First-principles data

With DFT (PBEsol), we obtain for zinc-blende CdTe a GH of 14.09 GPa, a VRH Young's modulus of 37.98 GPa, a total energy per atom referenced to the wurtzite (B4) structure of -1.92 meV per atom, a Poisson's ratio (Voigt–Reuss–Hill average) of 0.348, a vL (polycrystal) of 3.222 km s⁻¹ and a transverse acoustic velocity vT in polycrystalline form of 1.555 km s⁻¹. Experiment gives CdTe (F-43m) a shear modulus of 13.9 GPa (polycrystal), a Young's modulus of 38.4 GPa, a Poisson's ratio of 0.41 (zincblende), a longitudinal speed of sound of 3.4 km/s (zincblende, 300 K) and a transverse speed of sound of 1.7 km/s (zincblende, 300 K).
With DFT (PBEsol), we obtain for SnSi3 [P3m1] a GH of 42.29 GPa, a VRH Young's modulus of 106.5 GPa, a single-crystal elastic constant C11 of 131.6 GPa, a single-crystal elastic constant C12 of 51.92 GPa, a single-crystal elastic constant C13 of 32.15 GPa and a single-crystal elastic constant C33 of 169.2 GPa.
Calculations on ZnSe [P63mc] (constrained to the ZnS lattice) with DFT (PBEsol) yield a GH of 21.33 GPa, a VRH Young's modulus of 60.50 GPa, a single-crystal elastic constant C11 of 150.8 GPa, a single-crystal elastic constant C12 of 116.4 GPa and a single-crystal elastic constant C13 of 97.51 GPa. As measured, unstrained ZnSe (F-43m) has a shear modulus of 29.1 GPa and a Young's modulus of 71 GPa (Kodak Irtran 4).
Calculations on Ga2TeSe [R3m] with PET-OMAD-S+D3(BJ) (machine-learned potential) yield a GH of 21.05 GPa, a VRH Young's modulus of 52.98 GPa, a single-crystal elastic constant C11 of 85.96 GPa, a single-crystal elastic constant C12 of 25.56 GPa, a single-crystal elastic constant C13 of 17.64 GPa and a single-crystal elastic constant C33 of 49.39 GPa.
Calculations on AlGaPSb [Pmm2] with DFT (PBE) yield a GH of 36.50 GPa, a VRH Young's modulus of 91.29 GPa, a Poisson's ratio (Voigt–Reuss–Hill average) of 0.251, a HV (empirical estimate) of 5.511 GPa and a vL (polycrystal) of 5.172 km s⁻¹.
Calculations on Ta2SeS [P-6m2] with PET-MAD-S 1.6 (machine-learned potential) yield a GH of 54.77 GPa, a VRH Young's modulus of 146.9 GPa, a single-crystal elastic constant C11 of 184.5 GPa, a single-crystal elastic constant C12 of 127.8 GPa, a single-crystal elastic constant C13 of 136.4 GPa and a single-crystal elastic constant C33 of 232.3 GPa.
Calculations on SbGa3O6 [R3] with SevenNet-l3i5+D3(BJ) (machine-learned potential) yield a GH of 60.62 GPa, a VRH Young's modulus of 160.9 GPa, a single-crystal elastic constant C11 of 269.9 GPa, a single-crystal elastic constant C12 of 143.4 GPa, a single-crystal elastic constant C13 of 92.40 GPa and a single-crystal elastic constant C33 of 221.9 GPa.
Calculations on GeZr3O8 [R-3m] with SevenNet-0 (machine-learned potential) yield a GH of 79.81 GPa, a VRH Young's modulus of 212.5 GPa, a single-crystal elastic constant C11 of 311.7 GPa, a single-crystal elastic constant C12 of 150.3 GPa, a single-crystal elastic constant C13 of 172.4 GPa and a single-crystal elastic constant C33 of 279.6 GPa.
With SevenNet-l3i5 (machine-learned potential), we obtain for L12 InPt3 a GH of 50.20 GPa, a VRH Young's modulus of 138.7 GPa, a single-crystal elastic constant C11 of 246.6 GPa, a single-crystal elastic constant C12 of 169.4 GPa, a single-crystal elastic constant C44 of 59.86 GPa and a Poisson's ratio (Voigt–Reuss–Hill average) of 0.382.
With PET-MAD-S 1.6 (machine-learned potential), we obtain for Cs2FBr [P4/mmm] a GH of 7.34 GPa, a VRH Young's modulus of 18.94 GPa, a single-crystal elastic constant C11 of 24.81 GPa, a single-crystal elastic constant C12 of 15.95 GPa, a single-crystal elastic constant C13 of 5.14 GPa and a single-crystal elastic constant C33 of 32.91 GPa.
Calculations on Cd2Hg2S3Se [Pmm2] with Stillinger-Weber (force field) yield a GH of 29.93 GPa, a VRH Young's modulus of 77.23 GPa, a Poisson's ratio (Voigt–Reuss–Hill average) of 0.290, a vL (polycrystal) of 3.955 km s⁻¹, a transverse acoustic velocity vT in polycrystalline form of 2.150 km s⁻¹ and a Debye temperature ΘD from the average sound velocity of 242.0 K.
With SevenNet-l3i5 (machine-learned potential), we obtain for SnSiO4 [C2221] a GH of 15.97 GPa, a VRH Young's modulus of 29.46 GPa, a Poisson's ratio (Voigt–Reuss–Hill average) of -0.077, a vL (polycrystal) of 2.989 km s⁻¹, a transverse acoustic velocity vT in polycrystalline form of 2.188 km s⁻¹ and a Debye temperature ΘD from the average sound velocity of 270.6 K.
Calculations on 3C-GaP with DFT (PBE) yield a GH of 50.76 GPa, a VRH Young's modulus of 124.7 GPa, a single-crystal elastic constant C11 of 124.7 GPa, a single-crystal elastic constant C12 of 52.46 GPa and a single-crystal elastic constant C44 of 63.76 GPa. In the lab, it shows a shear modulus of 56.5 GPa, a Young's modulus of 139 GPa (polycrystal, 298 K), a C11 of 141.2 GPa (single crystal, 300 K), a C12 of 62.53 GPa (single crystal, 300 K) and a C44 of 71.6 GPa (zincblende).
Calculations on Zn2Cd3S4Te [I-4m2] with PET-OMat-S (machine-learned potential) yield a GH of 19.35 GPa, a VRH Young's modulus of 51.79 GPa, a single-crystal elastic constant C11 of 85.53 GPa, a single-crystal elastic constant C12 of 28.08 GPa, a single-crystal elastic constant C13 of 45.53 GPa and a single-crystal elastic constant C33 of 70.26 GPa.
With DFT-LDA, we obtain for wurtzite CdS [P63mc] a GH of 17.32 GPa, a VRH Young's modulus of 48.27 GPa, a single-crystal elastic constant C11 of 99.72 GPa, a single-crystal elastic constant C12 of 67.67 GPa and a single-crystal elastic constant C13 of 58.24 GPa. When it is measured, the shear modulus is 15 GPa, the Young's modulus is 42 GPa, the C11 is 81.6 GPa (hexagonal, single crystal), the C12 is 52.08 GPa (hexagonal, single crystal, 298 K) and the C13 is 47.9 GPa (hexagonal, single crystal, 293 K, ultrasonic).
Calculations on Zr2N2O [I4/mmm] with r2SCAN meta-GGA yield a GH of 40.84 GPa, a VRH Young's modulus of 112.8 GPa, a Poisson's ratio (Voigt–Reuss–Hill average) of 0.381, a vL (polycrystal) of 7.087 km s⁻¹ and a transverse acoustic velocity vT in polycrystalline form of 3.111 km s⁻¹.
With MACE-MPA-0 (machine-learned potential), we obtain for La4P2S3 [P-6m2] a GH of 19.47 GPa, a VRH Young's modulus of 52.10 GPa, a single-crystal elastic constant C11 of 83.97 GPa, a single-crystal elastic constant C12 of 48.84 GPa, a single-crystal elastic constant C13 of 29.39 GPa and a single-crystal elastic constant C33 of 99.04 GPa.
With DFT (PBEsol), we obtain for Al4PAs3 [Pmm2] a GH of 40.84 GPa, a VRH Young's modulus of 103.9 GPa, a Poisson's ratio (Voigt–Reuss–Hill average) of 0.272, a HV (empirical estimate) of 6.167 GPa and a vL (polycrystal) of 6.207 km s⁻¹.
Calculations on Bi2Cd2O7 [C2/m] with PET-MAD-S 1.6 (machine-learned potential) yield a GH of 22.36 GPa, a VRH Young's modulus of 60.26 GPa, a Poisson's ratio (Voigt–Reuss–Hill average) of 0.347, a vL (polycrystal) of 3.731 km s⁻¹, a transverse acoustic velocity vT in polycrystalline form of 1.805 km s⁻¹ and a Debye temperature ΘD from the average sound velocity of 236.8 K.
With DFT (PBE), we obtain for ZnMgSSe [R3m] a GH of 22.38 GPa, a VRH Young's modulus of 59.24 GPa, a single-crystal elastic constant C11 of 94.24 GPa, a single-crystal elastic constant C12 of 41.43 GPa and a single-crystal elastic constant C13 of 33.84 GPa.
With DFT (PBE), we obtain for BeCd2S2Se [P3m1] a GH of 13.04 GPa, a VRH Young's modulus of 36.25 GPa, a single-crystal elastic constant C11 of 62.96 GPa, a single-crystal elastic constant C12 of 48.30 GPa and a single-crystal elastic constant C13 of 40.45 GPa.
Calculations on cubic perovskite ZrSrO3 with DFT (PBE) yield a GH of 89.79 GPa, a VRH Young's modulus of 225.4 GPa, a single-crystal elastic constant C11 of 313.2 GPa, a single-crystal elastic constant C12 of 73.35 GPa and a single-crystal elastic constant C44 of 73.88 GPa. As measured, ZrSrO3 (perovskite, Pnma) has a Young's modulus of 170 GPa.
Calculations on FePd2PtNi4 [P4mm] with MACE-MPA-0 (machine-learned potential) yield a GH of 81.20 GPa, a VRH Young's modulus of 214.4 GPa, a single-crystal elastic constant C11 of 269.7 GPa, a single-crystal elastic constant C12 of 162.9 GPa, a single-crystal elastic constant C13 of 166.0 GPa and a single-crystal elastic constant C33 of 260.2 GPa.
Calculations on TiZr6HfN8 [P2/m] with SevenNet-l3i5 (machine-learned potential) yield a GH of 122.6 GPa, a VRH Young's modulus of 314.8 GPa, a Poisson's ratio (Voigt–Reuss–Hill average) of 0.284, a vL (polycrystal) of 7.250 km s⁻¹, a transverse acoustic velocity vT in polycrystalline form of 3.984 km s⁻¹ and a Debye temperature ΘD from the average sound velocity of 579.1 K.
Calculations on PtS2 [P-3m1] with PBE+D3(BJ) yield a GH of 50.38 GPa, a VRH Young's modulus of 119.4 GPa, a single-crystal elastic constant C11 of 230.4 GPa, a single-crystal elastic constant C12 of 64.73 GPa, a single-crystal elastic constant C13 of 32.96 GPa and a single-crystal elastic constant C33 of 42.27 GPa.
Calculations on Hg5Cd2Se7 [R3m] with PET-MAD-S 1.6 (machine-learned potential) yield a GH of 13.10 GPa, a VRH Young's modulus of 35.94 GPa, a single-crystal elastic constant C11 of 69.57 GPa, a single-crystal elastic constant C12 of 38.04 GPa, a single-crystal elastic constant C13 of 32.99 GPa and a single-crystal elastic constant C33 of 73.07 GPa.
With PET-OMat-S (machine-learned potential), we obtain for Sn2PdAg5 [Pm] a GH of 24.42 GPa and a VRH Young's modulus of 66.58 GPa.
With DFT (PBEsol), we obtain for TiSiC2 [P63mc] (constrained to the HfSiC2 lattice) a GH of 75.25 GPa, a VRH Young's modulus of 185.3 GPa, a single-crystal elastic constant C11 of 247.7 GPa, a single-crystal elastic constant C12 of 53.84 GPa and a single-crystal elastic constant C13 of 60.19 GPa.
Calculations on InScSi2O7 [C2] with SevenNet-l3i5 (machine-learned potential) yield a GH of 63.90 GPa, a VRH Young's modulus of 168.2 GPa, a Poisson's ratio (Voigt–Reuss–Hill average) of 0.316, a vL (polycrystal) of 7.638 km s⁻¹, a transverse acoustic velocity vT in polycrystalline form of 3.958 km s⁻¹ and a Debye temperature ΘD from the average sound velocity of 574.0 K.
Calculations on fcc In with MACE-MPA-0 (machine-learned potential) yield a GH of 3.27 GPa, a VRH Young's modulus of 9.47 GPa, a single-crystal elastic constant C11 of 31.07 GPa, a single-crystal elastic constant C12 of 28.15 GPa, a single-crystal elastic constant C44 of 5.58 GPa and a Poisson's ratio (Voigt–Reuss–Hill average) of 0.446. In experiments on In (A6, I4/mmm), the shear modulus is 3.68 GPa. In experiments on In (face-centered tetragonal, I4/mmm), the Young's modulus is 11 GPa (298 K). In experiments on In (tetragonal), the Poisson's ratio is 0.45 (polycrystal, derived from measured elastic moduli).
Calculations on AlTa5C6 [P-3m1] with PET-OMat-S (machine-learned potential) yield a GH of 165.2 GPa, a VRH Young's modulus of 416.4 GPa, a single-crystal elastic constant C11 of 517.7 GPa, a single-crystal elastic constant C12 of 175.3 GPa, a single-crystal elastic constant C13 of 180.7 GPa and a single-crystal elastic constant C33 of 501.2 GPa.
Calculations on NiPtCoFe [Pmmm] with PET-OMat-S (machine-learned potential) yield a GH of 96.48 GPa and a VRH Young's modulus of 245.1 GPa.